first intermediate in the aqueous cleavage of the Si-O bond of Si(CH3)2-O in the ring Si(CH3)2O(SiH2O) (a cluster model of a low-k organosilicate) by HF with H3O⁺, 3 further explicit waters, etchant at 1 mol/L, its parts already together, associative path; at this point: adduct
functional: ωB97M-V/SMD//B3LYP-D4
Si-O Wiberg bond order (bond to the leaving group): 0.60
intrinsic atomic orbital charge on the central Si: 1.69 e
intrinsic atomic orbital charge on the leaving O: -0.96 e
Si-F Wiberg bond order (new bond): 0.40

third transition state in the aqueous cleavage of the Si-O bond of Si(C6H5)(OH)2-OSiH3 (a cluster model of a low-k film or a silane's monolayer) by H3PO4, 3 further explicit waters, etchant at 1 mol/L, associative path; at this point: Si-O breaks
functional: ωB97M-V/SMD//B3LYP-D4
Si-O Wiberg bond order (bond to the leaving group): 0.19
intrinsic atomic orbital charge on the central Si: 1.80 e
intrinsic atomic orbital charge on the leaving O: -0.87 e